Computed values

## (100) LaAg₂Al₂ surface (space group I4/mmm, tetragonal), 4.5-Å-thick slab
HSE12s results
average DOS within approximately ±0.2 eV of the Fermi level: 0.724 states/eV per atom

## Pd₆Pt₂In (space group Immm, orthorhombic)
SevenNet-0 (machine-learned potential) results
atomic volume: 16.1 Å³/atom

## (100) LaPtAlSi₂ surface (space group I4mm, tetragonal), 10.9-Å-thick slab
HSE06 results
vacuum work function: 3.83 eV

## Sn₂GeSi₂C (space group Cm, monoclinic)
LDA results
remark: doubtful: it includes the strain energy of another functional's geometry
mixing enthalpy with respect to Cm Ge₃Si₂C and Cm Sn₃Si₂C: 86.33 meV per atom

## (010) Ga₃Al₂P₄Sb surface (space group Imm2, orthorhombic), 7.9-Å-thick slab
HSE06 results
calculated smallest direct gap: 1.597 eV

## YNiAl₅ (space group P4/mmm, tetragonal), Hf_Y defect, with 16.7% hafnium
r2SCAN results
unit-cell parameter a: 4.182 Å
unit-cell edge length c: 6.779 Å
average of the 12 shortest interatomic distances from the doping site: 2.914 Å
ΔV/V (per-atom volumes): -1.288 %

## MgZn₃S₂Te₂ (space group Pm, monoclinic)
r2SCAN results
unit-cell parameter a: 6.676 Å
lattice parameter b: 4.088 Å
unit-cell edge length c: 7.250 Å

## Ta8VMo (space group Cm)
r2SCAN results
volumetric mass density: 15.28 g/cm^3
mean nearest-neighbour distance: 2.771 Å
unit-cell parameter a: 13.43 Å
lattice parameter b: 4.612 Å
unit-cell edge length c: 5.646 Å
lattice angle β of the conventional cell: 97.78 deg

## (101̄0) In₃PAs₂ surface (space group P3̄m1, trigonal), 6.8-Å-thick slab
r2SCAN results
mean nearest-neighbour distance: 2.687 Å
height difference between the highest and lowest nuclei in the film: 6.928 Å
shortest interatomic contact: 2.600 Å

## Sc₄ZrO (space group P1̄, triclinic), neutral V_Sc defect (14-fold site), vs. pure elements, 36 atoms/cell
HSE06 results
remark: doubtful: it includes the strain energy of another functional's geometry
E_form: 2.15 eV

## In₈P₃As₅ (space group P3m1, trigonal), neutral V_As defect (site 4 of 5), supercell of 48 atoms
LDA results
remark: doubtful
net spin magnetisation per cell: 0.320 μB
largest atomic spin magnetic moment: 0.052 μB

## ScTi7Mo2Al6 (space group C2)
PET-OMAD-S (machine-learned potential) results
bulk elastic modulus: 119 GPa

## Mg2Sc2Pt3 (space group R-3m)
HISS results
calculated bandgap: 0.00 eV

## HfTi2AlN (space group Cmcm), neutral B interstitial, 30-atom cell
HSE06 results
average DOS within approximately ±0.4 eV of the Fermi level: 0.377 states/eV per atom

## (112̄0) In₄P₃As surface (space group R3m, rhombohedral), 10.5-Å-thick slab
PBEsol results
CBM depth below vacuum: 4.16 eV

## (001) pyrite-type SiN₂ surface, 8.9-Å-thick slab
PBEsol results
CBM depth below vacuum: 2.57 eV

## Y₂Sb (space group I4/mmm, tetragonal)
SevenNet-0 (machine-learned potential) results
atomic volume: 28.4 Å³/atom

## CoPd₃PtNi₄ (space group Fmm2, orthorhombic)
r2SCAN results
atomic volume: 12.8 Å³/atom

## (0001) VCo₃ surface (space group P6₃/mmc, hexagonal), 12.0-Å-thick slab
MEAM (force field) results
surface energy: 2.12 J/m2

## (101̄0) TiPo surface (space group P6₃/mmc, hexagonal), 6.5-Å-thick slab
HSE06 results
average DOS within approximately ±0.2 eV of the Fermi level: 0.302 states/eV per atom

## NdP5 (space group P21/m), (001) surface, 10.4 Å film
PBEsol results
remark: doubtful: the run may have ended in a false, metastable or unconverged electronic or spin state
spin polarization near the Fermi level: 88.36 %

## Au₂Cu₃InSn₆ (space group R3̄, rhombohedral)
PBEsol results
lowest zone-center optical phonon frequency (negative if imaginary): 49.43 cm^-1

## (112̄0) Ta₃WC₃ surface (space group R3m, rhombohedral), 4.6-Å-thick slab
r2SCAN results
vacuum work function: 4.02 eV

## TiIrCo₂ (space group P4/mmm, tetragonal)
r2SCAN results
unit-cell parameter a: 3.658 Å
unit-cell edge length c: 3.661 Å